Ga₂Ge₂O₇ (space group C2/c); r2SCAN; density 4.98 g/cm3; formation energy ΔEcp relative to the most competing phases 36 meV/atom; E_coh per atom 4.93 eV/atom